First-principles data

crystal & space group & system & method & remark & result \\
\hline
AgCu$_2$PS$_4$ & Pmn2$_1$ & substitutional Ti impurity at the P site (Ti$_{\mathrm{P}}$), 1 in 4 & hybrid DFT (HSE06) & - & calculated largest energy gap near the Fermi level 2.318 eV; calculated occupied-unoccupied gap 0.000 eV \\
A15 Mo$_3$Ge & - & neutral vacant Mo site (Va$_{\mathrm{Mo}}$), 32-atom cell, Ge-rich & PET-MAD-S 1.6 (machine-learned potential) & doubtful: the cell isn't fully relaxed & E$_f$ 1.47 eV \\